Calculated properties

At the B2GP-PLYP-D3(BJ)//ωB97X-D3(BJ) level, the appearance of F⁺ from gaseous ZrF2Cl2 under electron impact (co-products: ZrFCl2 + 2 e⁻) (remark: not checked against measurements) shows a thermodynamic threshold energy at 0 K of 23.92 eV.
According to B2GP-PLYP-D3(BJ)//ωB97X-D3(BJ), the gas-phase EI fragmentation pathway Re(OH)3 + e⁻ → [Re(OH)2]⁺ + OH + 2e⁻ (remark: not checked against measurements; includes a large, rough spin-orbit shift; a ground state's spin is unsure) has a thermodynamic threshold energy at 0 K of 11.61 eV.
At the CCSD(T)//ωB97X-D3(BJ) level, the GaF + O⁻ channel of DEA to gaseous GaOF (remark: not checked against measurements) shows a thermodynamic threshold energy at 0 K of 1.50 eV.
According to CCSD(T)//ωB97X-D3(BJ), the gas-phase dissociative ionization e⁻ + InHCl2 → InHCl + Cl⁺ + 2 e⁻ (remark: not checked against measurements) has a thermodynamic threshold energy at 0 K of 16.82 eV.
At the PBE0-D3(BJ)//ωB97X-D3(BJ) level, the gas-phase dissociative ionization e⁻ + MoO2(NMe2) → MoO2 + NMe2⁺ + 2 e⁻ (remark: not checked against measurements; a ground state's spin is unsure; the ion is taken intact, though it has a lower isomer) shows a thermodynamic threshold energy at 0 K of 12.48 eV.
According to PBE0-D3(BJ)//ωB97X-D3(BJ), dissociative ionization of gaseous BeO by electron impact to give Be + O⁺ + 2 e⁻ (remark: not checked against measurements) has a thermodynamic threshold energy at 0 K of 18.23 eV.
According to ωB97M-V//ωB97X-D3(BJ), dissociative ionization of gaseous ICl by electron impact to give I + Cl⁺ + 2 e⁻ (remark: not checked against measurements) has a thermodynamic threshold energy at 0 K of 15.02 eV.
At the B2GP-PLYP-D3(BJ)//ωB97X-D3(BJ) level, the gas-phase dissociative electron attachment e⁻ + SnCl2(OH) → SnCl(OH) + Cl⁻ (remark: not checked against measurements) shows a thermodynamic threshold energy at 0 K of -1.84 eV.
At the ωB97M-V//ωB97X-D3(BJ) level, the gas-phase dissociative electron attachment e⁻ + MgCl(NHMe) → Mg(NHMe)⁻ + Cl (remark: not checked against measurements) shows a thermodynamic threshold energy at 0 K of 3.81 eV.
At the B2GP-PLYP-D3(BJ)//ωB97X-D3(BJ) level, the gas-phase dissociative electron attachment e⁻ + SiHMeCl → SiHCl + CH3⁻ (remark: not checked against measurements) shows a thermodynamic threshold energy at 0 K of 2.51 eV.
According to ωB97M-V//ωB97X-D3(BJ), the gas-phase dissociative ionization e⁻ + C2H3F → CHF=CH + H⁺ + 2 e⁻ (parent molecule: fluoroethylene) has a thermodynamic threshold energy at 0 K of 18.36 eV.
According to B2GP-PLYP-D3(BJ)//ωB97X-D3(BJ), the appearance of Cl⁺ from gaseous SO2Cl under electron impact (co-products: SO2 + 2 e⁻) (remark: not checked against measurements) has a thermodynamic threshold energy at 0 K of 13.27 eV.
At the PBE0-D3(BJ)//ωB97X-D3(BJ) level, the gas-phase dissociative ionization e⁻ + ZrCl4(SMe2) → ZrCl4 + Me2S⁺ + 2 e⁻ (remark: not checked against measurements) shows a thermodynamic threshold energy at 0 K of 9.24 eV.
At the r2SCAN-D4//ωB97X-D3(BJ) level, the gas-phase dissociative ionization e⁻ + GeCl3(NiPr2) → GeCl3⁺ + NiPr2 + 2 e⁻ (remark: not checked against measurements) shows a thermodynamic threshold energy at 0 K of 11.27 eV.
According to r2SCAN-D4//ωB97X-D3(BJ), the gas-phase ion-pair formation e⁻ + CuCl(CNMe) → Cu(CNMe)⁺ + Cl⁻ + e⁻ (CNMe: methyl isocyanide) (remark: not checked against measurements) has a thermodynamic threshold energy at 0 K of 7.55 eV.
At the CCSD(T)//ωB97X-D3(BJ) level, the gas-phase dissociative ionization e⁻ + HfCp(NH2) → HfCp + NH2⁺ + 2 e⁻ (remark: not checked against measurements; spin-contaminated) shows a thermodynamic threshold energy at 0 K of 15.50 eV.
According to r2SCAN-D4//ωB97X-D3(BJ), the gas-phase dissociative ionization e⁻ + dmbd → CH3C(CH2)C(CH2)2 + H⁺ + 2 e⁻ (parent molecule: 2,3-dimethyl-1,3-butadiene) has a thermodynamic threshold energy at 0 K of 17.20 eV.
At the B2GP-PLYP-D3(BJ)//ωB97X-D3(BJ) level, the gas-phase EI fragmentation pathway GaCl2(NSi2H6) + e⁻ → [GaCl2]⁺ + NSi2H6 + 2e⁻ (remark: not checked against measurements) shows a thermodynamic threshold energy at 0 K of 12.18 eV.
At the B2GP-PLYP-D3(BJ)//ωB97X-D3(BJ) level, the gas-phase ion-pair formation e⁻ + Ir(acac)2 → Ir(acac)⁺ + acac⁻ + e⁻ (acac: acetylacetonato) (remark: not checked against measurements) shows a thermodynamic threshold energy at 0 K of 9.27 eV.
According to B2GP-PLYP-D3(BJ)//ωB97X-D3(BJ), the gas-phase dissociative electron attachment e⁻ + HfCl(NMe2)3 → HfCl(NMe2)2 + NMe2⁻ (remark: not checked against measurements) has a thermodynamic threshold energy at 0 K of 3.83 eV.
At the r2SCAN-D4//ωB97X-D3(BJ) level, the gas-phase ion-pair formation e⁻ + GaCl(NMe3) → Ga(NMe3)⁺ + Cl⁻ + e⁻ (remark: not checked against measurements) shows a thermodynamic threshold energy at 0 K of 6.10 eV.
According to ωB97M-V//ωB97X-D3(BJ), the gas-phase dissociative ionization e⁻ + n-C4H10 → C2H5⁺ + C2H5 + 2 e⁻ (parent molecule: butane) has a thermodynamic threshold energy at 0 K of 11.68 eV.
At the ωB97M-V//ωB97X-D3(BJ) level, the AlCl + I⁻ channel of DEA to gaseous AlClI (remark: not checked against measurements) shows a thermodynamic threshold energy at 0 K of -1.59 eV.
At the r2SCAN-D4//ωB97X-D3(BJ) level, the gas-phase dissociative electron attachment e⁻ + MoO2Cl(OMe) → MoOCl(OMe) + O⁻ (remark: not checked against measurements) shows a thermodynamic threshold energy at 0 K of 5.15 eV.
According to ωB97M-V//ωB97X-D3(BJ), the gas-phase reaction e + NbCl5(PH3) → PH3⁺ + NbCl5 + 2e (remark: not checked against measurements) has a thermodynamic threshold energy at 0 K of 10.39 eV.
At the PBE0-D3(BJ)//ωB97X-D3(BJ) level, dissociative ionization of gaseous MnO by electron impact to give Mn + O⁺ + 2 e⁻ (remark: not checked against measurements) shows a thermodynamic threshold energy at 0 K of 17.80 eV.
According to CCSD(T)//ωB97X-D3(BJ), the gas-phase dissociative ionization e⁻ + TaEtCl → TaCl⁺ + C2H5 + 2 e⁻ (remark: not checked against measurements; a ground state's spin is unsure; spin-contaminated) has a thermodynamic threshold energy at 0 K of 10.69 eV.
At the r2SCAN-D4//ωB97X-D3(BJ) level, the gas-phase ion-pair formation e⁻ + SiMe2(NHtBu) → SiMe(NHtBu)⁺ + CH3⁻ + e⁻ (remark: not checked against measurements) shows a thermodynamic threshold energy at 0 K of 9.42 eV.
At the ωB97M-V//ωB97X-D3(BJ) level, the gas-phase dissociative ionization e⁻ + GeMe(NH2) → Ge(NH2) + CH3⁺ + 2 e⁻ (remark: not checked against measurements) shows a thermodynamic threshold energy at 0 K of 12.48 eV.
At the PBE0-D3(BJ)//ωB97X-D3(BJ) level, the appearance of F⁺ from gaseous NbF2Cl3 under electron impact (co-products: NbFCl3 + 2 e⁻) (remark: not checked against measurements) shows a thermodynamic threshold energy at 0 K of 22.05 eV.
At the B2GP-PLYP-D3(BJ)//ωB97X-D3(BJ) level, the gas-phase dissociative ionization e⁻ + tBu-dad → (CH3)2CNCHCHNC(CH3)3 + CH3⁺ + 2 e⁻ (parent molecule: 1,4-di-tert-butyl-1,4-diazabutadiene) (remark: this method's mean absolute error is over its lab check's limit; spin-contaminated) shows a thermodynamic threshold energy at 0 K of 12.65 eV.
According to B2GP-PLYP-D3(BJ)//ωB97X-D3(BJ), the gas-phase dissociative ionization e⁻ + C6F12O → CF3CFC(O)CF(CF3)2⁺ (rearranged) + F + 2 e⁻ (parent molecule: perfluoro(2-methyl-3-pentanone)) (remark: this method's mean absolute error is over its lab check's limit) has a thermodynamic threshold energy at 0 K of 13.91 eV.